Simulation summary

monoclinic Ag3InGa2Se6 (space group C2/m) by vdW-DF (remark: doubtful: it includes the strain energy of another functional's geometry) → formation energy -0.24 eV per atom
rhombohedral CoIr2Pd3 (space group R32) by HSE06 (remark: doubtful: the cell isn't fully relaxed) → formation energy 0.04 eV per atom
cubic CaPd3B (space group Pm-3m) by r²SCAN → formation energy -0.56 eV per atom
tetragonal Ti5GeSi2 (space group I4/mcm) by PBEsol → formation energy -0.78 eV per atom
tetragonal NbPbAs (space group P4/nmm) by PBEsol → formation energy 0.20 eV per atom
orthorhombic Al2GaP2As (space group Imm2) by PBEsol → formation energy -0.47 eV per atom
tetragonal SrPt3B (space group P4mm) by RPA@r2SCAN → formation energy -0.62 eV per atom
rhombohedral Ga5NAs3Bi (space group R3m) by HSE06 (remark: doubtful: it includes the strain energy of another functional's geometry) → formation energy -0.12 eV per atom
monoclinic Cu2GeSeS2 (space group Cc) by LDA → formation energy -0.31 eV per atom
tetragonal CsMgP (space group P4/nmm) by PBEsol → formation energy -0.66 eV per atom
orthorhombic Ga2S2Te (space group Immm) by WC → formation energy -0.36 eV per atom
monoclinic Ba2CdAuZn4 (space group Pm) by PET-MAD-S 1.6 (machine-learned potential) → formation energy -0.30 eV per atom